Simulation summary

We ran r2SCAN on Er2NiSb2 (space group P-4m2) (remark: the crystal is unstable) and found that its negative of the reaction energy for O2 uptake is 10.00 eV per molecule.